Simulation summary

formula; space group; functional; formation energy per atom [eV/atom]
cesium sodium lithium arsenide CsNaLiAs; P2_1/m; r2SCAN+rVV10; -0.60